Computed values

| compound | case | theory | remark | core-level Sc 2p binding-energy shift (relative to the same site in the perfect crystal) [eV] | core-level Sc 2p binding-energy shift (relative to the mean over Sc's sites in the perfect crystal) [eV] | initial-state part of the Sc 2p shift (relative to the same site in the perfect crystal) [eV] | final-state (screening) part of the Sc 2p shift (relative to the same site in the perfect crystal) [eV] |
|---|---|---|---|---|---|---|---|
| C-type Sc<sub>2</sub>O<sub>3</sub> | nearest-neighbor H<sub>i</sub>–V<sub>Sc</sub> pair, charge -2, on the Sc site with 6 O at 2.08 to 2.16 Å, atom: Sc with 6 O at 1.99 to 2.22 Å, 3.2 Å from the defect | r2SCAN ΔSCF | such values missed their lab check, which had only other elements | -0.85 | -0.77 | -0.85 | 0.00 |